DFT results

CdGeO<sub>3</sub> (cadmium metagermanate) (C2/c) by r²SCAN+rVV10 -> electron density-of-states effective mass 0.28 mₑ, valence-band DOS effective mass 4.70 mₑ, closest approach in energy of the next band to the lowest conduction band in the vicinity of the CBM 3.25 eV, m*<sub>e</sub> along the lightest axis 0.26 mₑ, heaviest principal electron mass 0.30 mₑ, absolute CBM offset between spin channels 0.00 eV